First-principles data

AlEt3 adsorbed on a free monolayer of WSe2, associative (non-dissociative) adsorption at 0.66 nm⁻² by rev-vdW-DF2//r²SCAN+rVV10 (remark: not checked against measurements; counts from the monomer, though the vapour can be largely dimers) → energy of adsorption, negative when adsorption is favorable -0.70 eV
SiH$_3$F on (131)-oriented C54 TiSi$_2$ with a mixed Si/Ti terminating layer (crystal axes chosen so that a < b < c) by rev-vdW-DF2 (remark: this method missed its lab check) → E$_{ad}$ (negative = bound) -1.31 eV, E$_{form}$ (ref. HF(g), SiH$_4$(g), H$_2$(g)) -2.41 eV
SiMe2(NMe2)2 adsorbed on α-cristobalite SiO2(101) with 4.9 single silanols per nm², associative (non-dissociative) adsorption at 0.61 nm⁻² by rev-vdW-DF2//r²SCAN+rVV10 (remark: the same calculation in r2SCAN+rVV10 missed its lab check) → energy of adsorption, negative when adsorption is favorable -0.96 eV
F on Cl-saturated Ge(100)-2×1 (one Cl per dimer atom), adsorbate surface density 0.78 × 10¹⁸ m⁻² by ωB97M-V//r²SCAN+rVV10 (remark: not checked against measurements; a bond of the surface opens) → energy of adsorption, negative when adsorption is favorable -3.26 eV, adsorption energy relative to ½ F$_2$ -2.44 eV